Within DFT (r2SCAN), the (0001) surface of yttrium hafnium nitride YHf2N3 (P-3m1) (terminated by half a plane of Y over N) is found to have an outer atoms move out from slab middle (Y) of -0.14 Å.

The (010) surface of ZrGa2-type TiAl2 (terminated by Al over Ti) was studied in DFT (r2SCAN), where its outer atoms move out from slab middle (Al) equals 0.02 Å.

Within DFT (r2SCAN), the (112) surface of lanthanum ruthenium rhodium phosphide La2RuRh3P4 (P-4m2) (terminated by Rh over P) is found to have an outer atoms move out from slab middle (Rh) of -0.17 Å.

Within DFT (r2SCAN), the (010) surface of calcium gallium arsenide Ca3Ga2As4 (Pnnm) (terminated by Ca over As) is found to have an outer atoms move out from slab middle (Ca) of -0.24 Å.

Within DFT (r2SCAN), the (010) surface of LuMoO4Br (P-1) (ending in OBr over LuO) is found to have an outer atoms move out from slab middle (O) of -0.17 Å and an outer atoms move out from slab middle (Br) of 0.12 Å.

Within DFT (r2SCAN), the (010) surface of NaUP3O11 (P21/c) (terminated by NaO over 2 O) is found to have an outer atoms move out from slab middle (O) of -0.08 Å and an outer atoms move out from slab middle (Na) of -0.42 Å.

The (0001) surface of yttrium silicide YSi2 (P6/mmm) (terminated by half a plane of Si over Y) was studied in DFT (r2SCAN), where its outer atoms move out from slab middle (Si) equals -0.17 Å.

Within DFT (r2SCAN), the (010) surface of Bi2Al4O9 (Pbam) (ending in Bi (out of BiAl) over 2 O, Al (out of BiAl), O, O, Al2O, O, O, BiAl, 2 O, 2 O, BiAl and O) is found to have an outer atoms move out from slab middle (Bi) of -0.12 Å.

Within DFT (r2SCAN), the (10-12) surface of erbium aluminum germanide ErAl2Ge2 (P-3m1) (terminated by Ge over Al) is found to have an outer atoms move out from slab middle (Ge) of 0.04 Å.

The (111) surface of TiW (Fd-3m) (ending in Ti over W) was studied in DFT (r2SCAN), where its outer atoms move out from slab middle (Ti) equals -0.11 Å.

The (10-2) surface of indium tantalum oxide InTa3O9 (P21/m) (terminated by 2 O over 2 O and O) was studied in DFT (r2SCAN), where its outer atoms move out from slab middle (O) equals -0.09 Å.

Within DFT (r2SCAN), the (110) surface of gold tin antimonide Au4SnSb3 (Pm-3m) (terminated by half a plane of Au2Sb2 over Au2SnSb) is found to have an outer atoms move out from slab middle (Au) of -0.01 Å and an outer atoms move out from slab middle (Sb) of -0.13 Å.

Within DFT (r2SCAN), the (11-20) surface of cesium gold fluoride CsAuF6 (R-3) (terminated by F over F and F) is found to have an outer atoms move out from slab middle (F) of -0.03 Å.

Within r2SCAN+U, the (011) surface of scandium molybdenum oxide ScMoO4 (Pbcn) (terminated by O over O and 2 O) is found to have an outer atoms move out from slab middle (O) of -0.01 Å.

Within r2SCAN+rVV10, the (010) surface of mercury indium telluride HgIn4Te3 (Pmn21) (terminated by In2Te2 over Te) is found to have an outer atoms move out from slab middle (In) of -0.50 Å and an outer atoms move out from slab middle (Te) of 0.12 Å.

The (110) surface of SrSi2O5 (Cmce) (ending in half a plane of Si2O4 over SrSiO3, SrSiO3 and Si2O4) was studied in DFT (r2SCAN), where its outer atoms move out from slab middle (Si) equals -0.63 Å.